DFT results

compound  space group  method  remark  result
ZnNiY<sub>2</sub>Si<sub>2</sub>  Pmm2  PBEsol  without LO-TO splitting  highest Γ-point phonon frequency 376 cm-1
ordered Bi<sub>2</sub>Te<sub>1.5</sub>S<sub>1.5</sub>  Pmn2<sub>1</sub>  LDA  -  average volume per atom 30.2 Å^3/atom